Computed values

Compound; System; Theory; Remark; Hubbard U of the defect level, U_eff, with q = +1 as the middle charge state [eV]
V_O near the SiO2/Al0.25Ga0.75N interface on the polar faces of Al0.25Ga0.75N; 1.4 Å into the amorphous SiO2 from interface 2, the N face, (000-1), of Al0.25Ga0.75N against SiO2, at a site bonded to 2 Si; HSE06; "one site in one model; not converged with the cell's size; this method missed its lab check"; -1.14